{"compound": "P-3m1 SiTe2(10-10) on C2/m Al2O3(100)", "method": "r2SCAN+rVV10 with HSE06 band edges", "remark": "this method failed a lab check: a barrier's change between two metals on one substrate", "ΦBn [eV]": 3.29, "ΦBp [eV]": 3.34}
{"compound": "Ba₃As₂O₈ (0001) [R-3m] with a V₃B₄ (001) [Immm] overlayer", "method": "r2SCAN+rVV10 with HSE06 band edges", "remark": "this method failed a lab check: a barrier's change between two metals on one substrate", "ΦBn [eV]": 0.364, "ΦBp [eV]": 5.91}
{"compound": "Mg/GaAs (100) Schottky contact", "method": "r2SCAN with HSE06 band edges", "remark": "this method failed a lab check: a barrier's change between two contacts on one III–V crystal; this method failed a lab check: a barrier's change between two nitrides or other such compounds on Si or Ge", "ΦBn [eV]": 0.353, "ΦBp [eV]": 0.872, "observed": "Mg on GaAs: Schottky barrier for electrons = 0.66 eV (300 K, n-type, highest reported value), Schottky barrier for holes = 0.72 eV (single crystal, (110) face, 300 K, p-type, chemically etched surface, I-V)"}
{"compound": "Pbcn W2C(101) on P63/mmc InSe(0001)", "method": "r2SCAN+rVV10 with HSE06 band edges", "remark": "this method failed a lab check: a barrier's change between two metals on one substrate", "ΦBn [eV]": 0.354, "ΦBp [eV]": 0.768}
{"compound": "Ba₂ZnN₂ (001) [I4/mmm] with a MnBi (10-10) [P6₃/mmc] overlayer, lattice match 2", "method": "r2SCAN+rVV10 with HSE06 band edges", "remark": "this method failed a lab check: a barrier's change between two metals on one substrate", "ΦBn [eV]": 0.971, "ΦBp [eV]": 0.213}
{"compound": "CaSnF₆ (01-12) [R-3] with an Al (100) [Fm-3m] overlayer", "method": "r2SCAN+rVV10 with HSE06 band edges", "remark": "this method failed a lab check: a barrier's change between two metals on one substrate", "ΦBn [eV]": 0.509, "ΦBp [eV]": 7.46}
{"compound": "Fm-3m Ir(100) on I41/a CaZnF4(001)", "method": "r2SCAN+rVV10 with HSE06 band edges", "remark": "this method failed a lab check: a barrier's change between two metals on one substrate", "ΦBn [eV]": 3.21, "ΦBp [eV]": 4.61}
{"compound": "monolayer PdSe2 on Re(0001)", "method": "r2SCAN+rVV10 with HSE06 band edges", "remark": "the sheet didn't stay whole; this method failed a lab check: a barrier's change between two contacts, against spectra", "ΦBn [eV]": 1.31, "ΦBp [eV]": 0.939}
{"compound": "LaYO₃ (100) [Pnma] with a Ca (111) [Fm-3m] overlayer, lattice match 2", "method": "r2SCAN+rVV10 with HSE06 band edges", "remark": "this method failed a lab check: a barrier's change between two metals on one substrate", "ΦBn [eV]": 1.54, "ΦBp [eV]": 4.82}
{"compound": "Tl (0001) on top of Y₂SiO₅ (001)", "method": "r2SCAN+rVV10 with HSE06 band edges", "ΦBn [eV]": 2.84}
{"compound": "Tm on In2AsP(001)", "method": "r2SCAN with HSE06 band edges", "remark": "this method failed a lab check: a barrier's change between two contacts on one III–V crystal; this method failed a lab check: a barrier's change between two nitrides or other such compounds on Si or Ge; 4f levels left out", "ΦBn [eV]": -0.263, "ΦBp [eV]": 1.01}
{"compound": "ZnGeN₂ (100) [Pna2₁] with a MoTe₂ (001) [P2₁/m] overlayer", "method": "r2SCAN+rVV10 with HSE06 band edges", "remark": "this method failed a lab check: a barrier's change between two metals on one substrate", "ΦBn [eV]": 1.57, "ΦBp [eV]": 1.69}
{"compound": "Pm-3n Cr3Si(111) on R-3 CaSnO3(0001)", "method": "r2SCAN+rVV10 with HSE06 band edges", "remark": "this method failed a lab check: a barrier's change between two metals on one substrate", "ΦBn [eV]": -0.0850, "ΦBp [eV]": 4.89}
{"compound": "B (10-11) [R-3m] with an YZn (111) [Pm-3m] overlayer", "method": "r2SCAN+rVV10 with HSE06 band edges", "remark": "this method failed a lab check: a barrier's change between two metals on one substrate", "ΦBn [eV]": 0.911, "ΦBp [eV]": 1.14}
{"compound": "NaI (100) [Fm-3m] with a TiSe₂ (0001) [P-3m1] overlayer", "method": "r2SCAN+rVV10 with HSE06 band edges", "remark": "this method failed a lab check: a barrier's change between two metals on one substrate", "ΦBn [eV]": 3.82, "ΦBp [eV]": 0.645}
{"compound": "ZnS (10-10) [P6₃mc] [4H polytype] with an Al (100) [Fm-3m] overlayer, lattice match 4", "method": "r2SCAN+rVV10 with HSE06 band edges", "remark": "this method failed a lab check: a barrier's change between two metals on one substrate", "ΦBn [eV]": 1.46, "ΦBp [eV]": 1.98, "observed": "Al on ZnS: Schottky barrier for electrons = 0.8 eV (vacuum-cleaved, photoresponse)"}
{"compound": "Cd/CdS (0001) Schottky contact", "method": "r2SCAN with HSE06 band edges", "remark": "this method failed a lab check: a barrier's change between two contacts on one III–V crystal; this method failed a lab check: a barrier's change between two nitrides or other such compounds on Si or Ge", "ΦBn [eV]": 0.341, "ΦBp [eV]": 1.82}
{"compound": "P63/mmc Ti(10-10) on Pnma SrCaGe(001), fit 3", "method": "r2SCAN+rVV10 with HSE06 band edges", "remark": "this method failed a lab check: a barrier's change between two metals on one substrate", "ΦBn [eV]": 0.638, "ΦBp [eV]": 0.219}
{"compound": "Nb(110) on SrF2(110) (fluorite structure)", "method": "r2SCAN+rVV10 with HSE06 band edges", "ΦBn [eV]": 2.71}
{"compound": "In₆S₇ (001) [P2₁/m] with a MoSi₂ (110) [I4/mmm] overlayer", "method": "r2SCAN+rVV10 with HSE06 band edges", "remark": "this method failed a lab check: a barrier's change between two metals on one substrate", "ΦBn [eV]": 0.000258, "ΦBp [eV]": 0.705}
{"compound": "P4/mmm MnAl(201) on P6/mmm Li3N(10-10)", "method": "r2SCAN+rVV10 with HSE06 band edges", "remark": "this method failed a lab check: a barrier's change between two metals on one substrate", "ΦBn [eV]": 0.291, "ΦBp [eV]": 1.72}
{"compound": "monolayer WS2 on VSe2", "method": "r2SCAN+rVV10 with HSE06 band edges", "remark": "this method failed a lab check: a barrier's change between two contacts, against spectra", "ΦBn [eV]": 1.31, "ΦBp [eV]": 0.755}
{"compound": "CaHCl (001) [P4/nmm] with a CoSi (100) [P2₁3] overlayer", "method": "r2SCAN+rVV10 with HSE06 band edges", "remark": "this method failed a lab check: a barrier's change between two metals on one substrate", "ΦBn [eV]": 1.48, "ΦBp [eV]": 3.44}
{"compound": "Fddd TiSi2(111) on I4/mcm BaTe2(100)", "method": "r2SCAN+rVV10 with HSE06 band edges", "remark": "this method failed a lab check: a barrier's change between two metals on one substrate", "ΦBn [eV]": 0.951, "ΦBp [eV]": 0.129}
{"compound": "Ca₃Ti₂O₇ (100) [Cmc2₁] with a NbGa₃ (001) [I4/mmm] overlayer", "method": "r2SCAN+rVV10 with HSE06 band edges", "remark": "this method failed a lab check: a barrier's change between two metals on one substrate", "ΦBn [eV]": 0.453, "ΦBp [eV]": 3.58}
{"compound": "TiSi on InAs(110)", "method": "r2SCAN with HSE06 band edges", "remark": "this method failed a lab check: a barrier's change between two contacts on one III–V crystal; this method failed a lab check: a barrier's change between two nitrides or other such compounds on Si or Ge", "ΦBn [eV]": -0.381, "ΦBp [eV]": 0.630}
{"compound": "MgO (100) [Fm-3m] with a RuO₂ (100) [P4₂/mnm] overlayer, lattice match 2", "method": "r2SCAN+rVV10 with HSE06 band edges", "remark": "this method failed a lab check: a barrier's change between two metals on one substrate", "ΦBn [eV]": 4.47, "ΦBp [eV]": 2.22}
{"compound": "amorphous Y0.9Si0.1O1.55 on GaN", "method": "r2SCAN with hybrid band edges", "remark": "a learned potential made the glass; this method failed a lab check: barrier for electrons", "conduction band discontinuity (barrier for electrons) [eV]": 1.59}
{"compound": "Ge₂Sb₂Te₅ (0001) [P-3m1] with a V₂AlC (0001) [P6₃/mmc] overlayer", "method": "r2SCAN+rVV10 with HSE06 band edges", "remark": "this method failed a lab check: a barrier's change between two metals on one substrate", "ΦBn [eV]": -0.140, "ΦBp [eV]": 0.473}
{"compound": "Pd (111) on top of ZnO (10−10)", "method": "r2SCAN+rVV10 with HSE06 band edges", "ΦBn [eV]": 0.651, "observed": "Pd on ZnO: Schottky barrier for electrons = 0.68 eV ((000-1) face, remote oxygen plasma cleaned, ideality factor 1.2, C-V)"}
{"compound": "Ge (100) [Fd-3m] with a Pt₂Si (100) [I4/mmm] overlayer, lattice match 3", "method": "r2SCAN+rVV10 with HSE06 band edges", "remark": "this method failed a lab check: a barrier's change between two metals on one substrate", "ΦBn [eV]": 0.735, "ΦBp [eV]": -0.0639}
{"compound": "BN (0001) [P6₃/mmc] with a Bi₂Ru₂O₇ (111) [Fd-3m] overlayer", "method": "r2SCAN+rVV10 with HSE06 band edges", "remark": "this method failed a lab check: a barrier's change between two metals on one substrate", "ΦBn [eV]": 2.27, "ΦBp [eV]": 3.25}